First-principles data

1. tetragonal zircon BiVO4 [I41/amd]: DFT-r2SCAN clamped-ion permittivity ε_∞ computed with the r2SCAN functional 5.33
2. Ni2Ga3 [P-3m1], (0001) surface, slab: large: the study of adsorption in BEEF-vdW (on RPBE's structures) BEEF-vdW ensemble uncertainty in the H adsorption energy 0.06 eV, BEEF-vdW ensemble spread in ΔE_ads(CO) 0.15 eV, BEEF-vdW ensemble uncertainty in the adsorption energy difference between H and CO 0.15 eV
3. rhombohedral ZnIn₂SnO₆ [R3, No. 146], (112̄0) face: r²SCAN+rVV10 (remark: from the mean of two faces 0.4 eV apart; about 0.8 eV less on a face of like energy; a learned potential puts a cut that couldn't be used 0.25 J/m² lower) electron affinity χ from a semilocal functional 5.68 eV, depth of the valence band maximum below the vacuum level in semilocal DFT 7.56 eV
4. Ca2SiO4 [Fd-3m]: DFT-HSE06 theoretical minimum direct band gap 4.42 eV, crystallographic density D_x 3.37 g cm⁻³, signed distance to the hull of all other phases (positive above) 254 meV per atom; vs measured: Ca2SiO4 (phase not stated): density = 2.97 g/cm³ (293 K, approximate)
5. tetragonal Cd₄Te₂SeS [I4̄2m, No. 121]: DFT-HSE06 theoretical minimum direct band gap 1.38 eV, theoretical band gap with SOC 1.14 eV
6. rhombohedral Bi₃SbTe₆ [R3̄m, No. 166], interstitial Se: the study of a defect (r²SCAN+rVV10, against HSE06's band edges) mid-gap defect formation energy in the most favourable chemical-potential limit 1.71 eV, interstitial formation energy at mid-gap (elemental reference) 1.34 eV
7. hexagonal FeCo₆Ge [P6̄m2, No. 187], (101̄0) face: RPBE RPBE ΔE_ads(*H) -0.44 eV, RPBE ΔE_ads(*S) -2.00 eV, RPBE adsorption energy of H relative to that of S 1.56 eV
8. orthorhombic BaCuAs₂ [Cmcm, No. 63], (111) face: r²SCAN+rVV10 surface formation energy 0.72 J/m²
9. BaRh3Pb2 [P6/mmm]: DFT-r2SCAN magnetic moment 0.00 Bohr magnetons per atom
10. RbCu2Sb2 [C2/m]: r²SCAN+rVV10 surface energy of the most stable facet and termination 0.42 J/m², electron work function for the energetically most favorable surface orientation and termination 1.53 eV
11. hexagonal Y₆Ni₂Pt [P6̄2m, No. 189]: DFT-r2SCAN magnetic moment 0.00 Bohr magnetons per atom
12. TiSnO4 [P-421m]: DFT-HSE06 theoretical minimum direct band gap 3.49 eV, theoretical band gap with SOC 3.49 eV
13. PdRh2Se4 [Fd-3m]: DFT-r2SCAN enthalpy of formation -0.48 eV per atom
14. monoclinic Sc₂Mn₃Ir [C2/m, No. 12], (111̄) face: DFT-r2SCAN E_vac − E_F 3.75 eV
15. AlSb(BO3)2 [C2]: DFT-HSE06 magnetic moment 0.00 Bohr magnetons per atom
16. trigonal Ba₂TeBr₂ [P3̄m1, No. 164]: DFT-r2SCAN V/N 40.6 A^3/atom
17. rhombohedral Gd₃InO₆ [R3̄, No. 148]: r²SCAN+rVV10 crystallographic density D_x 7.60 g cm⁻³, signed distance to the hull of all other phases (positive above) 8 meV per atom, atomization energy per atom 6.56 eV per atom
18. tetragonal SrYPd₂ [P4/mmm, No. 123]: DFT-r2SCAN bulk modulus B 61 GPa
19. monoclinic LiVO₃, (110) face: HSE06, as a correction to r²SCAN+rVV10 (remark: about 0.8 eV less on a face of like energy) ionization energy (HSE06) 9.76 eV, electron affinity (EA) from the HSE06 hybrid functional 5.12 eV
20. orthorhombic PdSbO₄ [Cmmm, No. 65]: DFT-r2SCAN bulk modulus B 201 GPa
21. ZrO2 [Pca21], interstitial Zn: r²SCAN, against HSE06's band edges donor level below the CBM 1.38 eV, acceptor level position above E_v 4.76 eV, depth of the defect's deepest level from the nearer band edge 1.38 eV
22. Th3Si2 [P4/mbm], (211) surface: DFT-r2SCAN surface formation energy 1.36 J/m²
23. cubic Hf₄BN₃ [Pm3̄m, No. 221], dilute Ge impurity: DFT-r2SCAN germanium heat of solution 2.08 eV, enthalpy of dissolution per Ge atom at saturation 3.61 eV, lattice volume change per dissolved germanium atom 15.9 Å^3
24. orthorhombic BiAsTe₃ [Pnma, No. 62]: the study of doping limits (r²SCAN+rVV10, against HSE06's band edges) n-type doping limit below the conduction band minimum 0.329 eV, p-type doping limit above the VBM 0.16 eV